DFT results

Calculations on interstitial Na in wurtzite AlN in P63mc (in the growth that favours it most, with chemical potentials relative to the elements of 0 eV for Na) with r2SCAN with HSE06 band edges (remark: a lower state may be missing; not checked against measurements) yield a formation energy with Fermi level at valence band top (charge +1) of 1.87 eV and a formation energy with Fermi level in mid gap of 4.67 eV.
Calculations on an isolated Cu adatom at an W-alloyed B-type step edge on Cu(111) (W in alternate edge sites) with RPBE (remark: the same calculation in r2SCAN+rVV10 missed its lab check on barriers; the added element's arrangement is assumed) yield a hopping barrier on the upper terrace of 0.048 eV, a barrier for descending the step by a hop, from its upper edge of 0.116 eV, a Ehrlich-Schwoebel barrier by a hop (descent saddle less terrace saddle) of -0.255 eV, a barrier for descending the step by exchange, from its upper edge of 0.055 eV and a Ehrlich-Schwoebel barrier by exchange (descent saddle less terrace saddle) of -0.317 eV.
With r2SCAN+rVV10, we obtain for hydroxylated rutile SnO2(110), with 4.7 terminal OH and 4.7 bridging OH per nm², after replacing 9.3 OH per nm² by Cl (in-plane supercell area: 1.29 nm2) (remark: from a provisional projection; sensitive to the slab's thickness) a mean Cl-Sn ICOHP (added Cl bonded to 1 Sn) of -5.80 eV and a mean Cl-Sn bond order ICOBI (added Cl bonded to 1 Sn) of 0.77.
With PBE0-D3(BJ), we obtain for gaseous GaF(OH)2 a Ga-F distance (centre to ligand) of 1.746 Å, a Ga-O distance (centre to ligand) of 1.753 Å, an intrinsic atomic orbital charge on the central Ga of 1.40 e and a Bader charge on the central Ga of 1.94 e.
With DFT (r2SCAN), we obtain for a hydroxyl's H at interstitial H (charge +1) in reduced-density amorphous InGaZnO4 (ρ = 4.75 g cm⁻³) (remark: such values missed their lab check, which had only other elements; a learned potential made the glass; some sites aren't minima in HSE06; some sites include a lasting rearrangement of the glass) a size of the quadrupole coupling C_Q of ²H (mean over the 3 sites where its O is bonded to 2 In and 1 Ga) of 0.237 MHz, a size of the quadrupole coupling C_Q of ²H (mean over the 3 sites where its O is bonded to 2 In and 1 Zn) of 0.280 MHz, a size of the quadrupole coupling C_Q of ²H (mean over the 3 sites where its O is bonded to 3 In) of 0.245 MHz, a size of the quadrupole coupling C_Q of ²H (mean over the 3 sites where its O is bonded to 1 In and 1 Ga) of 0.281 MHz, a size of the quadrupole coupling C_Q of ²H (mean over the 3 sites where its O is bonded to 1 In, 1 Ga and 1 Zn) of 0.257 MHz and a size of the quadrupole coupling C_Q of ²H (mean over the 7 sites where its O is bonded to 1 In and 2 Zn) of 0.240 MHz.
With rev-vdW-DF2, we obtain for CoH adsorbed on Co(0001) (remark: some starts fell apart, so it may be short-lived) a net Bader charge on the adsorbate of -0.13 e, a work function change on adsorption (one adsorbate per 0.85 nm²) of -0.50 eV and a highest harmonic wavenumber of the adsorbate of 964 cm-1.
Calculations on the reaction O-H* + O-HfCl3* → (O)2HfCl2* + HCl (later ligand exchange; following O-H* + HfCl4 → O-HfCl3* + HCl; the grafted Hf is bonded to one O and two OH of the surface) on OH-terminated α-Al2O3(0001) with a bridging-OH coverage of 15.3 per nm² (1.37 nm² simulation cell) with rev-vdW-DF2//r2SCAN+rVV10 (remark: not checked against measurements) yield a reaction energy (to the separated products) of 2.01 eV, a reaction energy (to the separated products, at the best site found) of 1.70 eV, a reaction energy (to the adsorbed products, before desorption) of 1.40 eV and a desorption energy of the gaseous product of 0.61 eV.
With scalar-relativistic r2SCAN, we obtain for an isolated pair of neutral Tc and Ta atoms (lowest electronic state found) an energy of the next electron configuration found above the lowest (0.9 Å apart) of 0.37 eV, an energy of the next electron configuration found above the lowest (1 Å apart) of 0.47 eV, an energy of the next electron configuration found above the lowest (1.1 Å apart) of 0.48 eV, an energy of the next electron configuration found above the lowest (1.2 Å apart) of 0.48 eV, an energy of the next electron configuration found above the lowest (1.3 Å apart) of 0.52 eV and an energy of the next electron configuration found above the lowest (1.4 Å apart) of 0.62 eV.
Calculations on Cu on In's site in bixbyite In2O3 in Ia-3 (S6-symmetric In site, neutral, 2 unpaired electrons, 1e20 defects/cm³) with PBEsol (partly with r2SCAN force constants) + T-matrix and Boltzmann transport (remark: the same calculation in r2SCAN missed its lab check; leaves out scattering by the defect's spin or reorientation) yield a lattice thermal conductivity at 300 K (free paths limited by boundaries to 20 nm) of 3.47 W/(m K), a lattice thermal conductivity at 300 K (free paths limited by boundaries to 100 nm) of 5.81 W/(m K) and a lattice thermal conductivity at 300 K (free paths limited by boundaries to 1000 nm) of 9.78 W/(m K).
Calculations on the reaction C6H5S* + H* → PhSH at a full inhibitor layer of benzenethiol (bound by PhSH + NH2* → C6H5S* + NH3; 3.4 per nm²) on amorphous Si3N4 with surface densities of 4.3 NH2 and 4.3 NH per nm² (1.16 nm² periodic slab model) with optB88-vdW//r2SCAN+rVV10 (remark: r2SCAN+rVV10 missed its lab check on layers' densities and losses; its edge-sharing tetrahedra may be unusually reactive; one patch of a glass that a learned potential made; the slab has a lower form) yield a reaction energy (to the adsorbed products) of 2.79 eV, a reaction energy (to the separated products) of 3.80 eV and a desorption energy of the gaseous product of 1.01 eV.
Calculations on a C atom (in C3H10HfNO2; bonded to 2 H, N and C) of the adsorbed product of the step O-Hf(NEtMe)2(OH)* + H2O → O-Hf(NEtMe)(OH)2* + HNEtMe (earlier: Hf(NEtMe)4 binds at O-H and loses NEtMe as HNEtMe, then H2O replaces the grafted group's NEtMe with OH, releasing HNEtMe) on α-cristobalite SiO2(101) slab with single (Q3) silanols at a coverage of 4.9 nm⁻² (at a coverage of 0.61/nm²) with HSE06 ΔSCF on r2SCAN+rVV10 geometries (remark: its lab check passed, but had no case like this; the product may have lower forms) yield a core-level C 1s binding energy (from the vacuum level of the adsorbate-free surface, calibrated to one measured line) of 291.25 eV.
With LAK on r2SCAN geometries, we obtain for a Zn atom (bonded to 5 O; to 4 O without the defect; 2.70 Å from the defect) at interstitial H (charge +1; as a hydroxyl; nearest metals Ga at 2.3 Å, Zn at 2.4 Å, Zn at 2.7 Å, Zn at 2.7 Å and Ga at 3.2 Å) in amorphous indium gallium zinc oxide with an atomic ratio of In:Ga:Zn = 1:3:2 (remark: such values missed their lab check; a learned potential made the glass) a quadrupole coupling C_Q of ⁶⁷Zn of 14.8 MHz.
With r2SCAN ΔSCF on HSE06 geometries, we obtain for the mean line of the regular O atoms inside the amorphous SiO2 in a stack of amorphous La2O3 on amorphous SiO2 (remark: one small model of the interface; includes this model's interface dipole) a core-level O 1s binding-energy shift (relative to the mean line inside the amorphous La2O3) of 4.10 eV.
Calculations on H at a vacancy trap on the Ru sublattice of ruthenium dioxide (RuO2) in P42/mnm, No. 136 (H adjacent to 1 O, relative to the defect-free crystal and gas-phase H2, pure Ru as reservoir for the removed Ru) with DFT (r2SCAN) (remark: not checked against measurements; run without spin, though r2SCAN would give the crystal moments) yield a solution energy (without zero-point energy) of 2.22 eV.
With ωB97M-V//ωB97X-D3(BJ), we obtain for the gas-phase dissociation SiF3(NCO)⁻ → SiF2(NCO) + F⁻ (remark: not checked against measurements) a dissociation energy at 0 K of 3.95 eV.
Calculations on an O atom (bonded to 3 In and 1 Ga; to 2 In, 1 Ga and 1 Zn without the defect; 2.91 Å from the defect) at interstitial H (charge -1; as a hydroxyl; nearest metals Zn at 2.4 Å, In at 2.6 Å, Zn at 2.6 Å, In at 2.7 Å and Zn at 2.9 Å) in amorphous In-Ga-Zn oxide (In:Ga:Zn = 5:1:3) with DFT (r2SCAN) (remark: not checked against measurements; a learned potential made the glass; it may ionize in a larger cell; metals trap two of the electrons, and in HSE06 such forms are almost never as stable as charge +1; includes a lasting rearrangement of the glass; without the cell's charged background, about 0.2 eV higher per unit of positive charge; with the core hole its sign may differ) yield an initial-state O 1s binding-energy shift (relative to its element's mean in the defect-free film) of 0.10 eV and an initial-state O 1s binding-energy shift (relative to the same atom without the defect) of 0.01 eV.
With RPBE//r2SCAN+rVV10, we obtain for the ligand transfer F* + HCl → Cl* + HF, which hands Cl to a top Sc atom (originally bonded to 5 F) on five-coordinate site of ScF3(100) (in-plane supercell area: 1.62 nm2) (remark: r2SCAN+rVV10 missed its lab check on barriers; a barrierless path may exist; a higher saddle may lie on the way; a lower path may exist; the saddle covers only a later part of the step; the saddle covers only part of the step; the saddle may be that of another motion) a reverse barrier (from the adsorbed products) of 0.10 eV.
With PBEsol on r2SCAN+rVV10 geometries, we obtain for a freestanding (101)-oriented nonpolar Pbcn ZrO2 thin film with a thickness of 8 cation layers (hkl in the 5.0 × 5.6 × 5.2 Å cell setting, 2 H2O/41 Å² adsorbed on each face) (remark: not checked against measurements) an energy of the crystal that it was cut from relative to the bulk monoclinic (P21/c) phase of 159.5 meV per cation.
Calculations on the CF2 adsorption complex on clean Ir(111) (non-dissociative adsorption, θ = 0.98 nm⁻²) with rev-vdW-DF2 (remark: the same calculation in r2SCAN+rVV10 missed its lab check) yield an adsorption energy (negative if bound) of -2.67 eV.
With ωB97M-V/SMD//B3LYP-D4, we obtain for the intermediate in the aqueous oxidation of the Si-H bond of SiH3-H by HO2⁻ (3 further explicit waters, etchant at 1 mol/L, multistep oxidation; at this point: adduct) a Si-H Wiberg bond order (bond to the leaving group) of 0.91, an intrinsic atomic orbital charge on the central Si of 0.64 e, an intrinsic atomic orbital charge on the leaving H of -0.20 e and a Si-O Wiberg bond order (new bond) of 0.30.
Calculations on gaseous PbI4 (name: lead tetraiodide) with ωB97X-D3(BJ) yield a Pb-I distance (center to ligand) of 2.679 Å, a smallest I-Pb-I angle of 109 degrees and a largest I-Pb-I angle of 110 degrees.
Calculations on (Gd, Ti)-codoped ZrO2 in the antipolar Pbca structure (6.25% and 3.12% cation substitution, respectively, with compensating vacancies at 1.56% of O sites) (zero external stress, random alloy modelled by one Zr29Gd2TiO63 SQS) with DFT (r2SCAN) (remark: not checked against measurements) yield a shortest edge of the pseudocubic cell of 5.077 Å, a middle edge of the pseudocubic cell of 5.104 Å and a longest edge of the pseudocubic cell of 5.282 Å.
With r2SCAN+rVV10, we obtain for H2O on Mo(110) precovered with 0.5 ML O in threefold hollow sites, (2×1) cell (non-dissociative adsorption, θ = 0.89 nm⁻²) (remark: not checked against measurements) an adsorption energy (negative if bound) of -0.78 eV.
Calculations on the gas-phase dissociative ionization e⁻ + Sn(NEtMe)4 → Sn(NEtMe)3 + NEtMe⁺ (rearranged) + 2 e⁻ with PBE0-D3(BJ)//ωB97X-D3(BJ) (remark: not checked against measurements) yield a thermochemical threshold energy at 0 K of 7.48 eV.
Calculations on the fcc Rh(111) / 4 atomic planes of rock-salt HfN(001) / fcc Rh(111) junction (listed from the bottom up, matched at 5:3:5 surface cells, strained by up to 1.9%, each crystal's close-packed rows turned from the last one's by 14° then 14°, the two leads twinned) with DFT (r2SCAN) (remark: this method missed its lab check; an idealized interface; it has moments that may be an artifact) yield a work of adhesion (between the HfN and the upper Rh) of 3.27 J/m².
Calculations on an O atom (bonded to 4 In; 3.30 Å from the defect) at interstitial H (charge +1; as a hydroxyl; nearest metals Zn at 2.3 Å, Zn at 2.5 Å, Zn at 2.5 Å, In at 2.6 Å and In at 2.7 Å) in amorphous indium gallium zinc oxide with an atomic ratio of In:Ga:Zn = 3:1:2 with DFT (r2SCAN) (remark: not checked against measurements; a learned potential made the glass; without the cell's charged background, about 0.2 eV higher per unit of positive charge; with the core hole its sign may differ) yield an initial-state O 1s binding-energy shift (relative to its element's mean in the defect-free film) of 0.32 eV and an initial-state O 1s binding-energy shift (relative to the same atom without the defect) of 0.03 eV.
Calculations on the 60 In atoms in amorphous In-Ga-Zn oxide (In:Ga:Zn = 10:1:1) (defect-free, quenched sample 4) with HSE06 on r2SCAN geometries (remark: such values missed their lab check, which had only other elements; a learned potential made the glass) yield a mean size of the quadrupole coupling C_Q of ¹¹⁵In (over all) of 212 MHz, a mean size of the quadrupole coupling C_Q of ¹¹⁵In (over the 28 bonded to 5 O) of 229 MHz and a mean size of the quadrupole coupling C_Q of ¹¹⁵In (over the 29 bonded to 6 O) of 196 MHz.
Calculations on the gas-phase reaction Sn(SiCl3)Cl3 → SnCl3 + SiCl3 with PBE0-D3(BJ) yield a bond dissociation enthalpy at 298 K of 242.2 kJ/mol and a reaction entropy at 298 K and 1 bar of 183 J/(mol K).
Calculations on RhPb in P6/mmm with RPBE (remark: not checked against measurements; the lattice has imaginary phonons at 295 K in one or more functionals) yield a ballistic conductance per area (across the (0001) plane) of 0.806 ×10¹⁵ S/m², a ballistic conductance per area (across the (10-10) plane) of 0.232 ×10¹⁵ S/m², a ballistic conductance per area (across the (11-20) plane) of 0.238 ×10¹⁵ S/m², a ballistic conductance per area (across the (10-11) plane) of 0.616 ×10¹⁵ S/m² and a ballistic conductance per area (mean over all planes) of 0.468 ×10¹⁵ S/m².
With harmonic transition-state theory on RPBE//rev-vdW-DF2, we obtain for the reaction hfac* + CH3CH2OH* → Hhfac* + CH3CH2O* on Ru(0001) (Hhfac: hexafluoroacetylacetone (enol), hfac: hexafluoroacetylacetonate) (remark: a lower minimum lies just before the saddle; no saddle was found on the path) a log10 of the forward rate constant in s⁻¹ (200 °C, per site at unit coverages) of 9.8, a log10 of the forward rate constant in s⁻¹ (300 °C, per site at unit coverages) of 10.2 and a log10 of the forward rate constant in s⁻¹ (400 °C, per site at unit coverages) of 10.6.
With DFT (r2SCAN), we obtain for an O atom (bonded to 1 In, 1 Ga and 1 Zn; 3.68 Å from the defect) at an O vacancy holding two H (charge +2; as one H on metal and a hydroxyl; the missing O was bonded to 1 In, 1 Ga and 2 Zn; nearest metals In at 1.8 Å, Zn at 2.0 Å, Zn at 2.2 Å, Ga at 2.4 Å and Zn at 3.6 Å) in amorphous In-Ga-Zn oxide (In:Ga:Zn = 2:1:1) (remark: such values missed their lab check; a learned potential made the glass) a quadrupole coupling C_Q of ¹⁷O of -4.12 MHz and a field-gradient asymmetry η of 0.77.
Calculations on the ionization of neutral Ti(H3SiO4)(OH)3(H2O)2 in water yielding the TiO(H3SiO4)(OH)2⁻ anion, H⁺ and 2 H2O (ligand, in any protonation state: silicate) with DLPNO-CCSD(T)/CBS//B3LYP-D4 plus ωB97M-V/SMD solvation with no outer waters and a literature proton hydration energy (remark: the same calculation in ωB97M-V/SMD missed its lab check; the method's mean absolute error on like measurements is 4.4 log units) yield a pKa at 25 °C of -0.5.